First-principles data

- bare Co(0001), surface Co atom (bonded to 9 Co, and to O of the adsorbate; level with the adsorbate-free surface's top heavy atom; one of 3 alike) beside reacted SOCl2 (split into S (on Co), O (on Co) and 2 × Cl (on Co)), coverage 1.19 per nm²: r2SCAN on r2SCAN+rVV10 geometries (remark: other products may be lower) Co Bader charge (ground state) 0.29 e, Bader charge of Co with the core hole (hole charge included) 0.13 e, on-site spin magnetic moment μs of Co (ground state, no core hole) 1.91 Bohr magnetons, Co local magnetic moment (spin part, with core hole) 0.58 Bohr magnetons
- bare CoSi2(111), ending in a Si-Co-Si trilayer, surface Co atom (bonded to 7 Si, and to Al of the adsorbate; 0.5 Å below the adsorbate-free surface's top heavy atom) beside reacted AlMeCl2 (split into AlCl2 (on Co) and CH3 (on Si)), coverage 0.91 per nm²: r2SCAN on r2SCAN+rVV10 geometries (remark: other products may be lower) Co Bader charge (ground state) -1.51 e, Bader charge of Co with the core hole (hole charge included) -1.12 e